Calculations on the reaction Ge2H6(g) + Cl* → GeH3* + GeH3Cl(g) (exchange with a surface group; the two bonds swap partners) at a surface Si atom that is rebonded to a step on Cl-terminated Si(001)-(2×1) with rebonded SB steps (4.73 nm² cell) with transition-state theory on r²SCAN+rVV10 (remark: not checked against measurements) yield a log10 of the rate constant of crossing the barrier in s⁻¹ (from the adsorbed state, 800 °C) of 1.6.